Calculated properties

intermetallic Ta2NbMo3 (P4/mmm, tetragonal), (110) surface plane, 9.0-Å-thick slab by HISS -> computed band gap 0.00 eV
CrSbS3 (Pnma, orthorhombic), (001) surface plane, 12.5-Å-thick slab by HSE12 -> conduction band minimum below the vacuum level 4.01 eV